| crystal | space group | case | functional | remark | result | measured |
|---|---|---|---|---|---|---|
| Ru4GeSi | P-6m2, #187 | - | PBE | - | net magnetization 0.28 Bohr magnetons per atom | - |
| Ru5Ni3 | Pmm2, #25 | -3.6% equibiaxial strain in (001) | PBEsol | - | volume 11.9 Å^3/atom | - |
| TaSbO5 | Pm, #6 | uniaxially strained by +2.4% along [010] | PBE | - | frequency of the lowest Γ-point optical mode (negative values denote imaginary frequencies) -136.1 1/cm | - |
| TiSiC2 | P3m1, #156 | - | PET-OMAD-S (machine-learned potential) | - | second-order elastic constant C44 43.62 GPa; polycrystalline Poisson's ratio ν (Hill average) 0.315; polycrystalline longitudinal sound velocity 8.888 km s⁻¹; isotropic aggregate V_S 4.617 km s⁻¹; θ_D from elastic constants 679.4 K | - |
| 1T-TaSe2 | P-3m1, #164 | -4.5% equibiaxial strain in (0001) | PBE+D3(BJ) | - | frequency of the lowest Γ-point optical mode (negative values denote imaginary frequencies) 157.5 1/cm | - |
| NaBiO3 | R3c, #161 | R3c symmetry prior to optimization | LAK | - | theoretical E_gap 0.81 eV | NaBiO3 (R-3): band gap = 2.6 eV |
| LiInHf2O6 | Pmm2, #25 | - | PBE | doubtful: it includes the strain energy of another functional's geometry | formation energy per atom -2.64 eV atom⁻¹ | - |
| Al4TiC4 | P-3m1, #164 | - | RPBE | - | theoretical E_gap 0.00 eV | - |